Calculated properties

Task: estimate the r2SCAN result for AuGaZr₂ (P4/mmm).
Answer: principal EFG component V_zz at the Zr site -3.81 ×10²¹ V/m², asymmetry parameter η of the Zr EFG tensor 0.02, Zr NQCC (absolute value) 16.2 MHz, highest NQR transition frequency for Zr 4.87 MHz, principal EFG component V_zz at the Ga site -8.15 ×10²¹ V/m² and asymmetry parameter η of the Ga EFG tensor 0.00

Q: What does r2SCAN give for NbRu₅Ti₄ (P4/mmm)?
A: The principal EFG component V_zz at the Nb site is 2.02 ×10²¹ V/m², the asymmetry parameter η of the Nb EFG tensor is 0.00, the Nb NQCC (absolute value) is 15.6 MHz and the highest NQR transition frequency for Nb is 2.60 MHz.

Task: estimate the r2SCAN result for YPt2In5 (Immm).
Answer: principal EFG component V_zz at the Y site 14.5 ×10²¹ V/m² and asymmetry parameter η of the Y EFG tensor 0.15

Q: What does r2SCAN give for GdRh₃Si₂ (P6/mmm)?
A: The principal EFG component V_zz at the Si site is -3.88 ×10²¹ V/m² and the asymmetry parameter η of the Si EFG tensor is 0.00.